Task: estimate the r²SCAN result for SrCdSiS4 in I-4.
Answer: ΔHf -1.29 eV atom⁻¹

Q: What does r²SCAN give for cubic EuPt4Ag in F-43m?
A: The ΔHf is -0.64 eV atom⁻¹.